Simulation summary

Compound  Symmetry  System  Method  Remark  Result  experiment
tetragonal Ti4Mo3Al9  P4/mmm, tetragonal  Mg dopant on a Ti site (Mg(Ti)) (site 2 of 3), substituted fraction x = 1/8  GGA-PBEsol  -  ΔE_sub 1.04 eV  -
IrCoGa2  P4/mmm  -  r2SCAN+rVV10  -  V/N 12.6 Å³ per atom  -
Cu4Ge2SeS5  P1  -  HSE12s  -  conduction-band effective mass 0.21 m_0  -
tetragonal Hf4Mn2Ir4NiPtAl4  I-42m, tetragonal  -  HSE  -  V/N 15.0 Å³ per atom  -
trigonal La2Pt2SbP  P3m1, trigonal  neutral Sb-on-P antisite defect (Sb(P)), periodic cell with 24 atoms  HSE  -  density of states N(E) averaged over approximately E_F ± 0.4 eV 0.272 states/eV per atom  -
CaAg2ZnF8  C2/m  (010) surface, 10.3 Å film  HSE03  -  work function 7.66 eV  -
monoclinic ZrNb4CrC6  P2/m, monoclinic  neutral Zr-on-Nb antisite defect (Zr(Nb)) (site 2 of 2), periodic cell with 24 atoms  HSE  not the ground state  density of states N(E) averaged over approximately E_F ± 0.4 eV 0.233 states/eV per atom; spin polarization near the Fermi level 6.42 %; net spin magnetic moment per cell 4.777 μ_B; maximum spin magnetic moment on a single atom 2.493 μ_B  -
EuSnF7  P21  (001) surface, 8.1 Å film  PBEsol+SOC  -  net magnetic moment μ 0.66 μB per atom  -
cementite (Fe3C)  -  -  PBEsol+DMFT  -  maximum PM-phase persistent d-shell moment 1.139 μ_B; instantaneous d-shell moment (maximum over sites) 2.087 μ_B; mass enhancement factor 2.451  -
SrSi2-type BaSi2  -  Lu dopant on a Ba site (Lu(Ba)), substituted fraction x = 1/8  GGA-PBEsol  -  calculated gap between the highest occupied and lowest unoccupied levels 0.000 eV  -
rhombohedral Ti3NiS6  R-3, rhombohedral  (11-20) surface, 11.5 Å thick film  r2SCAN+rVV10  -  calculated energy band gap 0.00 eV  bulk Ni0.3333TiS2 (alloy): band gap 0 eV (a metal, no gap)
cubic ZnAl2Se4  Fd-3m, cubic  -  GAM  -  E_form -0.28 eV atom⁻¹  -
trigonal HfSn2S6  P-31m, trigonal  nanosheet, 2L  HISS  -  calculated direct gap E_g,dir 2.389 eV  -
cubic NiZnAs  F-43m, cubic  Co dopant on a Ni site (Co(Ni)), substituted fraction x = 1/8  GGA-PBEsol  -  density of states N(E) averaged over approximately E_F ± 0.4 eV 0.486 states/eV per atom  -
MnFe3  P4/mmm  (110) surface, 5.9 Å film  r²SCAN  doubtful: it includes the strain energy of another functional's geometry  surface formation energy 2.62 J/m^2  -
Zr5Ni2Pt  P-4m2  -  EAM (force field)  -  largest normal-mode wavenumber at the simulation cell's Brillouin-zone center 339.4 cm⁻¹  -